First-principles data

iridium [Fm-3m, #225], randomly distributed Br_Ir substitutional defects, defect-to-lattice-site ratio 2.9:100
functional: PBEsol
shortest distance from Br to the nearest Br: 2.87 Å
shortest distance from Br to the nearest Ir: 2.39 Å
shortest distance from Ir to the nearest Ir: 2.60 Å